MACE-MPA-0 (machine-learned potential) gives intermetallic Nb3V (Cmcm, No. 63) an E_f of 0.03 eV per atom.

hybrid DFT (HSE06) gives AuScS2 (R-3m) an average electron effective mass of 0.56 m_e.

DFT (PBEsol) predicts that intermetallic NbNi4Ga (C2/m, No. 12) (biaxial ε∥ = +1%, (010) plane) (remark: without LO-TO splitting) has an ω_max(Γ) of 299 cm⁻¹.

DFT (PBEsol) predicts that barium phosphide (Ba2P) (Fm-3m, No. 225) has an incompressibility of 33 GPa.